Simulation summary

Calculations on O* on clean Al(111) (surface concentration 0.91E14 cm-2) with r2SCAN+rVV10 yield a work function change on adsorption of -0.05 eV and a magnitude of the adsorbate's Hirshfeld spin moment of 0.00 μB.

With r²SCAN, we obtain for an O atom (bonded to 1 In, 1 Ga and 1 Zn; 3.29 Å from the defect) at an O vacancy (charge 0; the missing O was bonded to 3 In; nearest metals In at 1.3 Å, In at 1.9 Å, In at 2.6 Å, In at 3.6 Å and Zn at 3.8 Å) in In-Ga-Zn oxide (amorphous, 3:1:2 metal atomic ratio) (remark: not checked against measurements; a learned potential made the glass; with the core hole its sign may differ) an initial-state O 1s binding-energy shift (relative to its element's mean in the defect-free film) of -0.31 eV and an initial-state O 1s binding-energy shift (relative to the same atom without the defect) of 0.03 eV.

Calculations on a Ga atom (bonded to 4 O; 3.39 Å from the defect) at interstitial H (charge -1; as H on metal; nearest metals In at 1.8 Å, Ga at 2.1 Å, Ga at 3.1 Å, Ga at 3.4 Å and Ga at 3.7 Å) in a-InGaO (In:Ga = 1:2) with LAK on r2SCAN geometries (remark: such values missed their lab check; a learned potential made the glass; usually not the lowest form at this charge) yield a quadrupole coupling C_Q of ⁷¹Ga of 6.1 MHz.

With PBEsol, we obtain for orthorhombic Pd₃Pb₂Te₂ in Pmmn (after r2SCAN structural relaxation, unit cell with a < c < b) a ballistic conductance per area (across the (001) plane) of 0.169 ×10¹⁵ S/m², a ballistic conductance per area (across the (100) plane) of 0.244 ×10¹⁵ S/m², a ballistic conductance per area (across the (010) plane) of 0.240 ×10¹⁵ S/m², a ballistic conductance per area (across the (110) plane) of 0.248 ×10¹⁵ S/m², a ballistic conductance per area (across the (101) plane) of 0.218 ×10¹⁵ S/m² and a ballistic conductance per area (across the (011) plane) of 0.217 ×10¹⁵ S/m².

Calculations on a C atom (in C3H7Cl2Si; bonded to 3 H and C) of reacted Si(nPr)Cl3 (split into C3H7Cl2Si (on O) and Cl (on Mo)) on Mo(110)-(2×1) with 0.5 ML of O in threefold hollow sites (areal coverage of 0.89 per square nanometer) with RPBE ΔSCF on r2SCAN+rVV10 geometries (remark: not checked against measurements; other products may be lower) yield a core-level C 1s binding-energy shift (relative to C bonded to 3 H and C in gaseous Si(nPr)Cl3, after adding the adsorbate-free surface's work function) of -1.23 eV.

Calculations on 2H-WSe₂ (P63/mmc) substitutionally doped with niobium to 5.0×10²⁰ cm⁻³ (3.12% of the tungsten sites) (layered bulk crystal, periodic neutral dopants, pristine r2SCAN+rVV10 cell, no SOC) with TASK on r2SCAN+rVV10 geometries (remark: the same calculation in HSE06 missed its lab check) yield a calculated change in the band gap on doping (between the host-like band edges) of -0.038 eV.

With HSE06 on r2SCAN geometries, we obtain for an O atom (neighbours Ga at 1.87 Å (which has 3 O), Ga at 1.93 Å (5 O), Zn at 2.10 Å (4 O), Zn at 2.21 Å (5 O); 2.3 Å from the defect) at an O vacancy (charge +1; the missing O was bonded to 1 Ga and 2 Zn; nearest metals Ga at 1.8 Å, Zn at 2.1 Å, Zn at 2.2 Å, Ga at 2.9 Å and Ga at 3.3 Å) in amorphous Ga-Zn oxide (Ga:Zn = 1:1) (remark: not checked against measurements; a learned potential made the glass; this form is never the stable one in HSE06) an isotropic ¹⁷O hyperfine coupling of -79.0 MHz, a principal ¹⁷O hyperfine value (smallest in size) of -60.0 MHz, a principal ¹⁷O hyperfine value (middle in size) of -61.0 MHz and a principal ¹⁷O hyperfine value (largest in size) of -115 MHz.

With one-shot HSE06 on r2SCAN+rVV10 orbitals and geometries, we obtain for an M-phase (P21/c) ZrO₂ (111) film with 5 layers of metal ions and vacuum on both sides (biaxial strain ε = +1.5%, bare surfaces) (remark: not checked against measurements) a surface energy (mean of both faces, relative to the equally strained crystal) of 1.3 J/m2, an energy relative to the bulk monoclinic (P21/c) phase without strain of 426.9 meV per cation and an energy of the equally strained crystal that it was cut from relative to the bulk monoclinic (P21/c) phase without strain of 13.3 meV per cation.

With HSE06 on r2SCAN geometries, we obtain for a Ga atom (neighbours O at 1.81, 1.86, 1.87 and 1.89 Å; nearest metal In at 2.92 Å; 3.98 Å from the defect) at an O vacancy (charge +1; the missing O was bonded to 1 In and 2 Ga; nearest metals Ga at 1.9 Å, In at 2.2 Å, Ga at 2.4 Å, Ga at 3.4 Å and Ga at 3.7 Å) in a-InGaO (In:Ga = 1:5) (remark: not checked against measurements; a learned potential made the glass; this method's Ga and In couplings were 30 to 70% too small in two measured radicals; the isotropic part lacks core polarization; this form is never the stable one in HSE06) an isotropic ⁶⁹Ga hyperfine coupling of 62.4 MHz, a principal ⁶⁹Ga hyperfine value (smallest in size) of 59.8 MHz, a principal ⁶⁹Ga hyperfine value (middle in size) of 60.7 MHz and a principal ⁶⁹Ga hyperfine value (largest in size) of 66.9 MHz.

With harmonic transition-state theory on r2SCAN+rVV10//rev-vdW-DF2, we obtain for the elementary step Al(CH₃)₃Cl* + TiCl₃* → Al(CH₃)₂Cl* + Ti(CH₃)Cl₃* on the Al-terminated (110) surface of γ-TiAl (remark: the same calculation in rev-vdW-DF2 missed its lab check on barriers; the energy of spin polarization is rev-vdW-DF2's; the saddle is only one stage's, and another may be higher; DFT didn't follow the whole path; the slab's lower magnetic state isn't used) a log10 of the forward rate constant in s⁻¹ (200 °C, per site at unit coverages) of 12.1, a log10 of the forward rate constant in s⁻¹ (300 °C, per site at unit coverages) of 12.1 and a log10 of the forward rate constant in s⁻¹ (400 °C, per site at unit coverages) of 12.1.

Calculations on the gas-phase oxygen transfer Ru(chd)(CO)2 + N2O → RuO(chd)(CO)2 + N2 (chd: 1,3-cyclohexadiene) with transition-state theory with Eckart tunneling on PW6B95-D3(BJ)//ωB97X-D3(BJ) (remark: the same calculation in ωB97M-V missed its lab check on rates; a lower saddle may exist) yield a log10 of the rate constant in cm³ molecule⁻¹ s⁻¹ (100 °C, high-pressure limit) of -31.0, a log10 of the rate constant in cm³ molecule⁻¹ s⁻¹ (200 °C, high-pressure limit) of -27.3, a log10 of the rate constant in cm³ molecule⁻¹ s⁻¹ (300 °C, high-pressure limit) of -24.8 and a log10 of the rate constant in cm³ molecule⁻¹ s⁻¹ (400 °C, high-pressure limit) of -23.1.

Calculations on Na at an interstitial site in tetragonal TiAlN₂ in I4₁/amd (atomically ordered alloy) with r²SCAN (remark: not checked against measurements; a lower, disordered structure isn't counted; it pushes an atom of Al off its site) yield a solution energy (against bulk Na) of 9.32 eV.

Calculations on an M-phase (P21/c) Hf₀.₅Zr₀.₅O₂ (100) film with 6 layers of metal ions and vacuum on both sides (alternating Hf/Zr layers, 1 × (3 O → 2 N) substitution per face per 27 Å² cell) with r2SCAN+rVV10 (remark: not checked against measurements) yield a mean bond length of N bound to 4 cations (inside the film) of 2.10 Å and a mean Bader charge of N bound to 4 cations (inside the film) of -1.58 e.

With HSE06 ΔSCF, we obtain for a Si atom (bonded to 4 O at 1.57 to 1.65 Å; 3.3 Å from the defect's centre; 0.8 Å into the amorphous SiO2 from the interface) at interstitial H (charge -1; 0.5 Å into the amorphous SiO2 from the interface) in a stack of non-crystalline HfO₂ layer over a non-crystalline SiO₂ underlayer (remark: atoms' shifts narrowly missed their lab check; one small model of the interface; includes a wider rearrangement of the stack; the frozen core made Si's shifts 12% too large in test molecules) a core-level Si 2p binding-energy shift (relative to the same atom without the defect) of 0.27 eV.

Calculations on the reaction Si-O + HBr → Si-Br + H-O of one molecule with one Si-O bond in porous OSG (SiCOH) with CH3/Si = 2/3 (Si₂₇C₁₈O₄₅H₅₄ cell) (attack on Si bonded to 3 O and 1 C, cleaving one 1.64 Å bond to O that bridges 2 Si at 128°, site chosen for low TS energy) with r2SCAN+rVV10 (remark: barely checked against measurements; the glass is a bond-switching model; probably about 0.2 eV too low, to judge by coupled cluster on molecules) yield a transition-state energy (relative to the free gas and the empty glass) of 0.74 eV and an activation barrier (from the molecule's lowest state beside the bond) of 1.08 eV.

Calculations on the reaction Si-H* + B2H6 → Si-B2H5* + H2 (ligand exchange on a hydrogen-ended surface) on Si(100)-2×1 with both atoms of every dimer capped by a single H (1.18 nm² slab cell) with ωB97M-V//r2SCAN+rVV10 (remark: not checked against measurements; other bonds change too) yield a reaction energy (from the separated reactants to the separated products) of 0.03 eV, a reaction energy (from the separated reactants to the adsorbed products, before desorption) of -0.02 eV and a desorption energy of the gaseous product of 0.05 eV.

Calculations on a substitutional Ba impurity in cubic diamond (C) (charge state q = 0) with r2SCAN + T-matrix and Boltzmann transport (remark: this method missed its lab check; rough, as it's largely extrapolated to long waves) yield a lattice thermal conductivity at 300 K (1e21 defects/cm³) of 88.3 W/(m K).

With B3LYP-D4/C-PCM, we obtain for the first intermediate in the aqueous cleavage of the Si-O bond of Si(OH)3-OGe(OH)3 (a cluster model of SiGe's oxide) by HF with H3O⁺ (3 further explicit waters, etchant at 1 mol/L, its parts already together, associative path; at this point: adduct) a Si-O distance (bond to the leaving group) of 1.804 Å, a Si-F distance (new bond) of 1.717 Å and an angle between the new bond and the bond to the leaving group of 179 degrees.

Calculations on a freestanding (201)-oriented antipolar Pbca HfO₂ thin film with a thickness of 3 cation layers (pristine surface, indexed using lattice parameters 10.0, 5.2 and 5.0 Å) with r2SCAN on r2SCAN+rVV10 geometries (remark: not checked against measurements; the film left that phase as it relaxed, and what it became depends on the search) yield an excess energy per surface area (mean of both faces, relative to the crystal) of 1.541 J/m², an energy relative to the bulk monoclinic (P21/c) phase of 1230.1 meV per cation and a magnitude of the difference between its faces' vacuum levels of 0.00 eV.

Calculations on SiH2SiH2 adsorbed on Si-terminated Mo3Si(110) with rev-vdW-DF2 (remark: this method missed its lab check) yield a formation energy (against SiH4(g) and H2(g)) of -1.85 eV.

With rev-vdW-DF2, we obtain for BC(ads) on Al₃Sc(111) with Al/Sc termination (remark: this method missed its lab check) a formation energy (against BH3(g), CH4(g) and H2(g)) of 0.75 eV.

Calculations on the reaction H2* → 2 H* on Ru(0001) precovered with 1.9 PhEt per nm² (1.59 nm² cell, PhEt: ethylbenzene) with harmonic transition-state theory on rev-vdW-DF2 (remark: this method missed its lab check on clean surfaces' barriers; an adsorbed state may be short-lived) yield a log10 of the forward rate constant in s⁻¹ (200 °C) of 12.4, a log10 of the forward rate constant in s⁻¹ (300 °C) of 12.5 and a log10 of the forward rate constant in s⁻¹ (400 °C) of 12.5.

Calculations on dissociative electron ionisation of an isolated IrI(CO)₂ molecule into Ir(CO)₂⁺, atomic iodine and 2 outgoing electrons with CCSD(T)//ωB97X-D3(BJ) (remark: not checked against measurements; a ground state's spin is unsure) yield a thermochemical threshold energy at 0 K of 11.26 eV.

With CCSD(T)//ωB97X-D3(BJ), we obtain for Cl⁺ fragment ion production via e⁻ + AgCl(PH₃) → Ag(PH₃) + Cl⁺ + 2e⁻ in the gas phase (remark: not checked against measurements) a thermochemical threshold energy at 0 K of 17.21 eV.

With rev-vdW-DF2//PBE0-D3(BJ), we obtain for the gas-phase reaction Al(CH3)ClI → AlCl + CH3I (remark: the same calculation in ωB97M-V missed its lab check on main-group barriers) an activation enthalpy at 298 K (one step) of 338.6 kJ/mol.

With PBEsol (partly with r2SCAN force constants) + T-matrix and Boltzmann transport, we obtain for B-site Fe in cubic BAs in F4̄3m (N_defect = 1e20 cm^-3, charge state +1, free-carrier scattering omitted) (remark: the same calculation in r2SCAN missed its lab check on dopants that give free carriers; from a small supercell, whose images affect the defect strongly) a mean phonon-defect scattering rate from the force-constant change alone (1.5 THz) of 0.25 ns⁻¹, a mean phonon-defect scattering rate from the force-constant change alone (2 THz) of 0.80 ns⁻¹, a mean phonon-defect scattering rate from the force-constant change alone (3 THz) of 5.5 ns⁻¹, a mean phonon-defect scattering rate from the force-constant change alone (4 THz) of 96 ns⁻¹, a mean phonon-defect scattering rate from the force-constant change alone (6 THz) of 49 ns⁻¹ and a mean phonon-defect scattering rate from the force-constant change alone (8 THz) of 28 ns⁻¹.

With transition-state theory on r2SCAN+rVV10, we obtain for the reaction O-[C3H9Si]* + HfCp2Cl2 → O-Hf(C5H5)2Cl* + [C3H9Si]Cl (HfCp2Cl2 = dichlorobis(cyclopentadienyl)hafnium) at a full inhibitor layer of (dimethylamino)trimethylsilane (bound by SiMe3(NMe2) + H* → SiC3H9* + C2H7N; 2.8 per nm²), less one molecule per cell, on amorphous SiO₂ film surface with an areal OH density of 4.1/nm² (surface cell area 1.45 nm², p = 10 Pa) (remark: not checked against measurements; a higher saddle may lie on the way; one patch of a glass that a learned potential made; the slab has a lower form; with estimated vibrations) a log10 of the net rate per site in s⁻¹, ignoring competing reactions (150 °C) of -30.1, a log10 of the net rate per site in s⁻¹, ignoring competing reactions (250 °C) of -24.8 and a log10 of the net rate per site in s⁻¹, ignoring competing reactions (350 °C) of -21.1.

Calculations on SiBr₂Cl₂ adsorbed on the Si-terminated C54 TiSi₂(111) surface with RPBE//rev-vdW-DF2 (remark: the same calculation in rev-vdW-DF2 missed its lab check) yield an adsorption energy (negative if bound) of 0.24 eV and a formation energy (against HCl(g), SiH4(g), HBr(g) and H2(g)) of -2.44 eV.

Calculations on the gas-phase reaction SiF3(hmds) → SiF3 + hmds (hmds: bis(trimethylsilyl)amido) with a collision-limit estimate on PBE0-D3(BJ) (remark: not checked against measurements) yield a log10 of an upper bound on the high-pressure rate constant in s⁻¹ (200 °C) of -34.5, a log10 of an upper bound on the high-pressure rate constant in s⁻¹ (300 °C) of -24.9 and a log10 of an upper bound on the high-pressure rate constant in s⁻¹ (400 °C) of -18.1.

Calculations on solid In2(tmeda)(Me)6 (molecular crystal, P21/c symmetry, primitive-cell Z = 2, hypothetical structure with the Ga analogue as template) with rev-vdW-DF2 (remark: the real compound may be bridged, and far less volatile) yield a mean In-C bond length of 2.202 Å, a mean In-N bond length of 2.445 Å, a shortest intermolecular C-H contact of 2.75 Å, a shortest intermolecular H-H contact of 2.18 Å, a shortest intermolecular C-C contact of 3.57 Å and a shortest intermolecular In-C contact of 4.07 Å.

With r²SCAN, we obtain for an O atom (neighbours Zn at 1.97 Å (which has 4 O), Zn at 2.00 Å (4 O), Zn at 2.05 Å (4 O), Zn at 2.16 Å (4 O); 1.97 Å from the defect) at an O vacancy (charge +2; the missing O was bonded to 2 In and 2 Zn; nearest metals Zn at 1.8 Å, Zn at 2.4 Å, In at 2.6 Å, Zn at 2.6 Å and In at 2.7 Å) in amorphous In-Zn oxide (In:Zn = 1:3) (remark: such values missed their lab check; a learned potential made the glass) a quadrupole coupling C_Q of ¹⁷O of -3.92 MHz and a field-gradient asymmetry η of 0.45.

Calculations on pentakis(dimethylamido)tantalum adsorbed on a full inhibitor layer of butanethiol (bound by BuSH → C4H9S* + ½ H2; 6.1 per nm²), less one molecule per cell, on clean (111) facet of Cu (lateral cell area: 1.48 nm²) with r2SCAN+rVV10 (remark: not checked against measurements) yield a molecular adsorption energy (negative if bound) of -0.60 eV.